DFT results

We ran r2SCAN+rVV10 shifted to the HSE06 gap on cubic Fr2AgSbCl6 in Fm-3m, #225 and found that its direct absorption at 589 nm is 0.00 per μm and its efficiency of an ideal solar cell 0.5 μm thick by direct absorption is 1.5 %.

When BaMgZn2Br8 in P-3 is calculated with HSE06, the computed least direct gap is 4.88 eV, the computed band gap with spin-orbit coupling is 4.70 eV and the computed least direct gap with spin-orbit coupling is 4.70 eV.

When Ta3Nb in P4/mmm is calculated with r2SCAN, the absorption of a small sphere in water (400 to 700 nm) is 18 μm²/μm³ and the absorption of a small sphere in water (700 to 1350 nm) is 3.9 μm²/μm³.

When monoclinic C4H5ErN2O7S in P2_1/c, #14 is calculated with r2SCAN+rVV10, the mean Bader charge (Er) is 2.32 e, the mean Bader charge (C) is 0.93 e, the mean Bader charge (O) is -1.37 e, the mean Bader charge (N) is -1.33 e, the mean Bader charge (H) is 0.42 e and the mean Bader charge (S) is 4.09 e.

When orthorhombic SmNiGa2 in Cmmm, #65 is calculated with r2SCAN, the elastic constant (C44) is 54.7 GPa, the elastic constant (C55) is 41.1 GPa and the elastic constant (C66) is 66.6 GPa.

When SrNiPd2Ga4 in R-3m is calculated with r2SCAN, the states at the Fermi level per eV per atom of its element (Sr 4d) is 0.36, the states at the Fermi level per eV per atom of its element (Ni 3d) is 0.46, the states at the Fermi level per eV per atom of its element (Pd 4d) is 0.20, the states at the Fermi level per eV per atom of its element (Ga 4s) is 0.053 and the states at the Fermi level per eV per atom of its element (Ga 4p) is 0.29.

When rhombohedral Rb4TlLa3O8 in R-3m, #166 is calculated with r2SCAN, the distance to the next valence band is 0.00 eV.

When rhombohedral SrTa2O3(PO4)2 in R-3m, #166 is calculated with r2SCAN, the mean Bader basin volume (Sr) is 17.7 Å³, the mean Bader basin volume (Ta) is 9.0 Å³, the mean Bader basin volume (P) is 2.8 Å³ and the mean Bader basin volume (O) is 16.0 Å³.

When monoclinic Ca4RhPd in C2/c, #15 is calculated with r2SCAN, the elastic constant (C46) is 2.5 GPa.

When tetragonal Ti4Zn5 in I4/mmm, #139 is calculated with r2SCAN, the energy of formation is -0.2 eV/atom.

When monoclinic C8H4F4N2O4 in C2/c, #15 is calculated with r2SCAN+rVV10, the electrons per atom (filled shells, C 2p) is 2.5, the band centre from the valence band top (filled shells, C 2p) is -5.73 eV, the electrons per atom (filled shells, H 1s) is 0.6, the band centre from the valence band top (filled shells, H 1s) is -6.00 eV, the electrons per atom (filled shells, O 2p) is 4.4 and the band centre from the valence band top (filled shells, O 2p) is -3.76 eV.

We ran r2SCAN on MgNi3C in Pm-3m and found that its Curie temperature is 33 K, its mean field temperature is 38 K, its Curie Weiss temperature is 38 K and its magnon bandwidth is 152 meV.